Calculated properties

[LAK with a full core hole on r²SCAN geometries] a-InGaZnO (In:Ga:Zn = 1:1:2), O atom (neighbours Ga at 1.85 Å (which has 4 O), Zn at 1.99 Å (3 O), Zn at 2.07 Å (3 O), Zn at 2.10 Å (4 O); 2.45 Å from the defect) at an O vacancy (charge 0; the missing O was bonded to 1 Ga and 3 Zn; nearest metals Ga at 1.4 Å, Zn at 1.7 Å, Zn at 1.7 Å, Zn at 2.3 Å and Zn at 3.3 Å) (remark: such values missed their lab check; a learned potential made the glass): shift in the O K-edge absorption threshold with respect to the same atom without the defect = -0.22 eV, defect-induced shift of the same atom's O K-edge absorption centroid = -0.20 eV
[HSE06 ΔSCF on r²SCAN+rVV10 geometries] Si0.5Ge0.5(100)(2×1) surface with one chlorine atom bonded to each end of every dimer, O atom (in Cl2MoO2; bonded to Mo) of reacted MoO2Cl2 (turned into Cl3MoO2 (with Cl from the slab, on Si)), adsorbed at an areal density of 0.82/nm² (remark: not checked against measurements; one random arrangement of the alloy; other products may be lower; less sure, as electrons probably drifted into a level that the hole pulls down): O 1s binding energy minus that of O bonded to Mo in gaseous MoO2Cl2 = -1.36 eV
[DFT-PBEsol] hcp titanium, (Mn(Ti) + Va(Ti)) complex, in the lowest-energy configuration along its migration path (remark: a rival form or path lies close; this method missed its lab check): lowest principal elastic dipole moment (positive sign: defect expands the lattice) = -11.1 eV, intermediate eigenvalue of the elastic dipole tensor (positive for lattice expansion) = -9.0 eV, maximum eigenvalue of the elastic dipole tensor P_ij (positive = expansive) = -7.0 eV
[rev-vdW-DF2] reaction SiH3Cl* → SiH3* + Cl* on Si-terminated tetragonal MoSi2(112) precovered with 3.6 (Cp) per nm², A = 1.65 nm² (remark: the barrier may be too high, as the path starts above the reactants' lowest state; the layer rearranges into a higher form than its reference, and a lower one may exist; the search may have missed a lower arrangement of the layer): breaking Si-Cl bond distance at the TS = 2.34 Å, transition-state imaginary-mode wavenumber with immobile slab atoms, sign dropped = 182 cm-1, total net Bader charge of the adsorbed species in the TS geometry = -0.23 e, ZPE difference between transition state and initial state = -0.04 eV
[r²SCAN+rVV10] bare Ge(100), with buckled dimers (p(2×2)), reaction Zr(NMe2)4 → Zr(NMe2)3* + NMe2* (dissociative adsorption), 1.28 nm² cell (remark: not checked against measurements): reactant adsorption energy (negative if bound) = -3.12 eV, reaction energy ΔE, separated reactants → product = -2.74 eV, energy of the product at the best site found, relative to the separated reactants = -2.90 eV
[TASK] near-interface V_N, Si3N4 on the polar faces of Al0.25Ga0.75N, amorphous Si3N4 on Al0.25Ga0.75N(0001) (metal polarity), interface 1, 5.0 Å into the Si3N4, Si coordination 3 (remark: one site in one model; shallow levels aren't counted; includes a wider rearrangement of the stack; its rebonding leaves an atom further out short of a bond): charge state with minimum formation energy at the Al0.25Ga0.75N VBM = 3 e, thermodynamically stable charge state at E_F = E_CBM in Al0.25Ga0.75N = -1 e
[r²SCAN+rVV10] clean (2×2)-reconstructed InN(0001) with indium adatoms, reaction B(C2H5)3(g) → B(C2H5)2* + C2H5* (dissociative adsorption; B(C2H5)2 goes to the In adatom and C2H5 to the In rest atom) at an adatom and the nearest rest atom (bare In and bare In), surface supercell of 1.30 nm² (remark: this method missed its lab check on barriers; its electronic state is in doubt; the path was followed in a higher electronic state; the surface has already gained unpaired spins): activation energy from the adsorbed state = 1.11 eV, ΔE‡_overall, largest rise from any state to a subsequent one = 1.11 eV
[PBEsol on HSE06 geometries] 4H-silicon carbide (P63mc), Cd(Si) defect, 4H polytype, charge 0, spin 1, on the hexagonal site of Si, about Cs symmetry, nucleus: C with 4 Si at 1.88 to 1.89 Å, 2.89 Å from the atom with the most spin, mean of 2 alike: ¹³C Fermi contact term a = 4.00 MHz, axial component b of the carbon-13 hyperfine tensor (A∥ = a + 2b) = 4.23 MHz, site spin magnetisation (Voronoi-cell integration) = 0.076 electrons
[DFT-r2SCAN] layered hexagonal (held flat) ZnO with S on 2.08% of the anion sites, stress-free, Zn48O47S cell (remark: the same calculation in HSE06 missed its lab check): calculated energy gap (counting any defect levels) = 1.33 eV
[r²SCAN ΔSCF on r²SCAN+rVV10 geometries] pristine monoclinic HfO2(-111), F atom (bonded to C; F-C 1.36 Å; one of 4 alike) of intact adsorbed hexafluorobutadiene, adsorbed at an areal density of 0.76/nm² (remark: its lab check passed, but had no case like this; at best metastable, as a reacted form is lower): E_B(F 1s) (adsorbate-free surface E_vac = 0, calibrated to one experimental line) = 692.10 eV
[ωB97M-V/SMD//B3LYP-D4 with 12 explicit outer waters plus a DLPNO-CCSD(T) correction found without them] acid dissociation [Ru(C2O4)(H2O)4] ⇌ [Ru(C2O4)(OH)(H2O)3]⁻ + H⁺ in water, ligand, in any protonation state: oxalate (remark: the same calculation in ωB97M-V/SMD missed its lab check; the method's mean absolute error on like measurements is 1.9 log units): pK_a at 25 °C = 10.3
[HSE06 on r²SCAN geometries] a-InGaZnO (In:Ga:Zn = 2:1:3), In atom (bonded to 6 O; 3.85 Å from the defect) at an O vacancy (charge +2; the missing O was bonded to 2 In and 1 Zn; nearest metals In at 2.3 Å, In at 2.5 Å, Zn at 2.8 Å, Ga at 2.9 Å and Ga at 3.0 Å) (remark: such values missed their lab check, which had only other elements; a learned potential made the glass): C_Q(¹¹⁵In) = -141 MHz
[ωB97M-V/C-PCM//B3LYP-D4] Mo–N bond cleavage in MoO2(OH)-NHMoO2OH (a cluster model of an oxidized molybdenum nitride surface) by HF in aqueous solution, 3 additional explicit water molecules, 1 M etchant, pathway in which the metal first binds the incoming group (remark: this method missed its lab check; includes the metal's uptake of water; the metal may hold too few waters; forms with a further bridge, which can be much lower, were left out): ΔG_RC relative to isolated reactants (T = 25 °C) = -16.0 kJ mol⁻¹, G(TS1) − G(separated reactants) for Mo–F bond formation with H transfer at 25 °C = -5.8 kJ mol⁻¹, Gibbs free energy of the intermediate (bond intact, new non-water ligand on the metal) relative to the separated reactants at 25 °C = -50.5 kJ mol⁻¹, Gibbs energy of the Mo–N cleavage transition state (TS2) at 25 °C measured from the reactants at infinite separation = -32.0 kJ mol⁻¹, Gibbs free energy of the product complex relative to the separated reactants at 25 °C = -107.8 kJ mol⁻¹
[LAK with a full core hole on r²SCAN geometries] non-crystalline In-Ga oxide of metal composition In:Ga = 1:5, O atom (neighbours Ga at 1.85 Å (which has 5 O), Ga at 1.88 Å (5 O), Ga at 1.94 Å (4 O); 2.62 Å from the defect) at an O vacancy (charge 0; the missing O was bonded to 3 Ga; nearest metals Ga at 1.5 Å, Ga at 1.6 Å, Ga at 2.1 Å, Ga at 3.3 Å and Ga at 3.4 Å) (remark: such values missed their lab check; a learned potential made the glass): shift in the O K-edge absorption threshold with respect to the same atom without the defect = -0.31 eV, defect-induced shift of the same atom's O K-edge absorption centroid = 0.12 eV
[DD-PBE0 on HSE06 geometries] zinc-blende indium(III) phosphide, In(P) defect, charge 0, spin 1, about C3v symmetry, nucleus: In with 4 P at 2.54 to 2.56 Å, 6.56 Å from the atom with the most spin, mean of 3 alike (remark: the isotropic part lacks core polarization): ¹¹⁵In isotropic hyperfine constant = 16.7 MHz, ¹¹⁵In anisotropic HF coupling A_aniso (A∥ = A_iso + 2A_aniso) = 2.15 MHz
[harmonic transition-state theory on rev-vdW-DF2] elementary step SiI* → I* + Si* on the Si-terminated Mo5Si3(110) slab (remark: this method missed its lab check on barriers; an earlier saddle may be higher): log10(k_1/s⁻¹), forward step, T = 200 °C = 12.2, log10(k_1/s⁻¹), forward step, T = 300 °C = 12.3, log10(k_1/s⁻¹), forward step, T = 400 °C = 12.3, log10(k_rev/s⁻¹) at 300 °C, per site at unit coverages = 8.7
[optB86b-vdW on r²SCAN geometries] AuAl2 (Fm-3m), V migration by the vacancy mechanism, on Al's site, paired with a vacancy of Al (remark: not checked against measurements; activation energies built on it missed their lab check): 3D migration barrier = 1.18 eV, highest transition-state energy among the impurity hops, referenced to the ground-state impurity–vacancy complex = 1.18 eV
[transition-state theory on r²SCAN+rVV10] (101)-oriented α-cristobalite SiO2 with 4.9 single surface silanol groups per square nanometer, etch step (*O)3SiF + H2O(g) → (*O)2SiF(OH) + *OH (H2O breaking the Si-O back bond; biaxially strained by +2%), in-plane cell area of 1.70 nm² (remark: this method missed its lab check on barriers; a higher saddle may lie on the way): log10 of the elementary-step rate per free surface site in s⁻¹ from the gas at p = 1 Torr and T = 250 °C = -6.4, log10 of the elementary-step rate per free surface site in s⁻¹ from the gas at p = 1 Torr and T = 600 °C = -2.9, log10 of the rate constant in s⁻¹ for passage from the adsorbed state through the TS at 25 °C = -13.1, log10 of the rate constant in s⁻¹ for passage from the adsorbed state through the TS at 250 °C = -2.1, log10 of the rate constant in s⁻¹ for passage from the adsorbed state through the TS at 600 °C = 3.7
[DFT-r2SCAN] wurtzite zinc(II) oxide (P63mc), (Ag(Zn) + Li(i)) complex, charge 0, Cs symmetry, local vibrational mode: the 4th highest of 6, in a phonon gap (remark: its lab check passed, but had no case like this): harmonic isotopic shift on replacing a nearby ¹⁶O with ¹⁸O = -4.2 cm-1
[DD-r²SCAN] diamond cubic Si (Fd-3m), As on Si's site next to Pt on Si's site, in its lowest form at each charge: ΔV_rel (q = +1, E_F = E_V) = 0.2 Å3, relaxation volume for q = +1, E_F at the CBM = -2.6 Å3, linear strain dependence of the formation energy under in-plane biaxial tension on (001), defect charge +1, Fermi level pinned at the valence band edge = -1 meV/%, dE_f/dε for uniaxial stress ∥ [110] (ε > 0 in tension, q = +1, E_F = E_VBM, min. over orientations) = -65 meV/%, maximum strain derivative of the defect formation energy over orientations, uniaxial tension along [110], charge state +1, Fermi level at the VBM = 63 meV/%
[HSE06-D3(BJ)//r²SCAN+rVV10] β2(2×4) reconstruction of otherwise bare InAs(001), reaction H* + H* → H2(g) (recombinative desorption) at a threefold atom at the trench's edge and the dimer atom that it bears (In-H and As-H), surface supercell of 2.96 nm² (remark: not checked against measurements): net reaction energy to the desorbed, separated products = 0.13 eV, surface reaction energy excluding product desorption = 0.04 eV, E_des of the gaseous product = 0.09 eV
[ωB97M-V//ωB97X-D3(BJ)] gaseous Hf(NMe2)3(NSi2H6), name: tris(dimethylamido)(disilylamido)hafnium (remark: not checked against measurements; the ion is at best metastable): adiabatic electron affinity = -0.32 eV, vertical detachment energy (VDE) of the anion = 0.90 eV
[RPBE] intact Si–N bond near the interface between Si3N4 and Si(001), 1.8 Å into the amorphous Si3N4 from interface 1, total charge 0, reaction: among the atoms of Si-N + H2, a step that breaks H-H and forms Si-H, Si-H and N-H (remark: one path at one site in one model; not checked against measurements): formation energy of the initial state from the neutral site and gas-phase H2 = 0.54 eV, E_FS − E(site⁰) − E(H2, gas) = 1.56 eV
[DFT-r2SCAN] O vacancy with 2 N in place of 2 O beside it near the interface of amorphous La2O3 on amorphous SiO2, at a depth of 1.8 Å in amorphous La2O3 from interface 1 (remark: one site in one model; a metastable level in HSE06; the glass itself may hold the carrier; involves a charge at which two N have bonded as N2 or its anion; the defect moves or rebonds away from this site; includes a wider rearrangement of the stack; an unsure charge correction; the same calculation in HSE06 missed its lab check): trap energy E_T − E_V for the +2/+1 transition, with respect to the a-La2O3 valence band = 3.59 eV
[harmonic transition-state theory on optB88-vdW//rev-vdW-DF2] reaction Ir(EtCp)* → Ir(cyclo[C(CH2CH2)CHCHCHCH])* + H* on Ir(100) (remark: the same calculation in rev-vdW-DF2 missed its lab check on barriers; an adsorbate's ring lies on the surface, and has nearly left its metal): log10(k_rev/s⁻¹) at 300 °C, per site at unit coverages = 3.7
[rev-vdW-DF2] SiH3SiH2/Mo(321) with 1.8 acac nm⁻² preadsorbed, 1.67 nm² cell, acac: acetylacetonate (remark: this method missed its lab check on clean surfaces; an adsorbate has partly split; an adsorbed state may be short-lived; the layer has a lower arrangement that the search missed; the clean surface was searched harder than the layer; the clean surface's cell may differ in width): change in adsorbate binding energy from the clean surface (positive = weakened, negative = strengthened) = 0.95 eV
[DFT-HSE06] interstitial H near the interface of SiO2 on Si0.75Ge0.25(110) strained to Si, 9.5 Å into the Si0.75Ge0.25 from interface 2, bonded to 2 Si at charge +1, bonded to 1 Si at charge -1 (remark: one site in one model; a metastable level; this method missed its lab check; includes rebonding): Franck–Condon (vertical) charge transition level, -1 → 0, above the Si0.75Ge0.25 valence band edge = 0.01 eV, Franck-Condon relaxation energy in charge state 0 after the vertical transition from -1 = 0.19 eV, offset ΔQ of the potential energy minima in the configuration coordinate diagram, 0/-1 = 6.1 amu^½ Å
[DFT-HSE06] N_2O≡Si dangling bond near the Si(001)/Si4O5N2 interface, 1.9 Å into the amorphous Si4O5N2 from interface 1, total charge 0, reaction: Si• + H2S → Si-SH + H (remark: one path at one site in one model; not checked against measurements): E_a,fwd = 0.64 eV, energy of the transition state relative to the final state = 0.03 eV, reaction energy ΔE_r (E_FS − E_IS) = 0.61 eV
[rev-vdW-DF2] CH3NCH2 adsorbed on Al-terminated Al3Ta(110) with 17.2 × 10¹⁴ atoms/cm² of predeposited Al, A = 1.4 nm² (remark: the surface itself rearranges): adsorption-induced work function change = -0.28 eV, ω_max of the adsorbate (harmonic) = 2984 cm-1
[ωB97M-V//ωB97X-D3(BJ)] gas-phase ligand exchange via proton transfer ZrCl4 + (CH3)2NNH2 → Zr(CH3N(CH3)NH)Cl3 + HCl (remark: this method missed its lab check on transition metals' reaction enthalpies): ΔH of reaction at 298 K = 4.0 kJ mol⁻¹, ΔG of reaction at 100 °C and 1 bar = 12.3 kJ mol⁻¹, ΔG of reaction at 200 °C and 1 bar = 14.6 kJ mol⁻¹, ΔG of reaction at 300 °C and 1 bar = 16.8 kJ mol⁻¹, ΔG of reaction at 400 °C and 1 bar = 18.8 kJ mol⁻¹
[rev-vdW-DF2] antiparallel bilayer of CdI2-type ZnCl2 on HfS2 midway between AbC AcB and AbC BaC stacking, bottom-up stacking notation, uppercase anions, strained into a commensurate 1×1 cell (remark: not checked against measurements): stacking energy ΔE_stack relative to the AbC AcB registry = 14.77 meV per unit cell, spacing of the atomic planes bounding the van der Waals gap = 3.141 Å, ΔV (top vacuum − bottom vacuum) = 77.0 mV
[r²SCAN+rVV10//rev-vdW-DF2] reaction CCHCHCHC* → CHCHCHC* + C* on theta-CuAl2(101) with mixed Al/Cu termination (remark: not checked against measurements; the surface itself rearranges): ΔE of reaction with adsorbates at infinite separation = 0.72 eV